DFT results

We ran RPBE//rev-vdW-DF2 on the reaction Ru(dmbd)(CO)* → Ru(CO)* + dmbd* on Al/Ru-terminated RuAl(110) (dmbd: 2,3-dimethylbutadiene) (remark: close to its periodic image, so may depend on the cell's size) and found that its transition-state energy relative to the adsorbed reactant is 1.20 eV.

When the reaction CH3N(CH2)CH2CH2N* → CH2N(CH2)CH2CH2N* + H* on Al-terminated Ni2Al3(10-11) is calculated with RPBE//rev-vdW-DF2, the transition-state energy relative to the adsorbed reactant is 1.76 eV.

When the reaction Al(N(CH3)2)2(Cp)* → Al(N(CH3)2)(Cp)* + N(CH3)2* on Al/Cu-terminated θ-CuAl2(101) is calculated with optB88-vdW//rev-vdW-DF2 (remark: the same calculation in rev-vdW-DF2 missed its lab check; the surface itself rearranges), the transition-state energy relative to the adsorbed reactant is 0.35 eV.

When Si₂H₆* → SiH₃SiH₂* + H* on Ru(101̄5) with 2.4 Me-amd per nm² (1.69 nm² cell, Me-amd: N,N'-dimethylacetamidinate) is calculated with optB88-vdW//rev-vdW-DF2 (remark: the same calculation in rev-vdW-DF2 missed its lab check on clean surfaces' barriers; an adsorbate has partly split; an adsorbed state may be short-lived; it may split as it lands), the transition-state energy relative to the adsorbed reactant is 0.06 eV.

When RhH(CO)₄* dissociation to Rh(CO)₄* + H* on NH/Rh(111) with 6.0 NH species/nm² (slab area 1.01 × 10⁻¹⁴ cm² per cell) is calculated with rev-vdW-DF2 (remark: this method missed its lab check on clean surfaces' barriers; a bond is so stretched that an adsorbate may be little more than its pieces; the layer rearranges into a higher form than its reference, and a lower one may exist; an adsorbed state may be short-lived; it may split as it lands; the top lies below the separated reactants or products), the transition-state energy relative to the adsorbed reactant is -0.07 eV.

When the reaction SiHBr3* → SiHBr2* + Br* on Mo/Si-terminated tetragonal MoSi2(110) is calculated with optB88-vdW//rev-vdW-DF2 (remark: the same calculation in rev-vdW-DF2 missed its lab check; it probably has a faster way to split; the saddle is mainly another motion than the bond's breaking; further bonds break past the saddle), the transition-state energy relative to the adsorbed reactant is 0.32 eV and the transition-state energy referenced to the vapor-phase reactant is -2.11 eV.

When the reaction Mo(CH2CHCHCH2)3* → Mo(CH2CHCHCH2)2(CH2CHCCH2)* + H* on Mo(110) is calculated with optB88-vdW//rev-vdW-DF2 (remark: the same calculation in rev-vdW-DF2 missed its lab check; the barrier may be far too high, as the path may not begin at the reactant's lowest pose), the transition-state energy relative to the adsorbed reactant is 0.90 eV.

When the reaction Ni(iPr-amd)2* → Ni(iPr-amd)* + iPr-amd* on Al/Ni-terminated NiAl(110) precovered with 1.8 CH3CH(CH2)CH3 per nm² (1.64 nm² cell, iPr-amd: N,N'-diisopropylacetamidinate) is calculated with RPBE//rev-vdW-DF2 (remark: the barrier may be far too high, as the path may not begin at the reactant's lowest pose; the surface itself rearranges; the layer rearranges into a higher form than its reference, and a lower one may exist; the reactant is unbound in this method, so this means little), the transition-state energy relative to the adsorbed reactant is 1.31 eV.